Calculated properties

Formula  Space group  System  Theory  Remark  Result
MgCu$_2$SiS$_4$  Pmn2$_1$, #31  sodium atom occupying a magnesium lattice site (Na$_{Mg}$), 1 of 4 replaced  r2SCAN meta-GGA  doubtful: the moment doesn't fit the electron count, so bands are partly filled on this k-mesh  net spin moment of the cell 0.845 μB; largest spin moment on one atom 0.069 μB
barium titanium lead oxide (Ba$_3$Ti$_2$PbO$_9$)  Amm2, #38  neutral vacant barium site (Va$_{Ba}$) (site 1 of 2), 30-atom supercell  GGA-PBEsol  -  mean outward shift of the defect site's first shell of neighbours 0.098 Å; largest shift of a host atom 0.223 Å
delafossite CuFeO$_2$  R$\bar{3}$m, #166  manganese atom occupying an iron lattice site (Mn$_{Fe}$), 1 of 7 replaced  PBEsol+SOC  -  density of states within about 0.4 eV of the Fermi level 0.665 states/eV per atom; net spin moment of the cell 30.04 μB; largest spin moment on one atom 3.754 μB; largest orbital moment on one atom, in size 0.036 μB
Ag$_2$HgGeS$_3$Te  Cm, #8  (010) face, slab thickness = 12.0 Å  r2SCAN meta-GGA  -  computed smallest direct gap 1.221 eV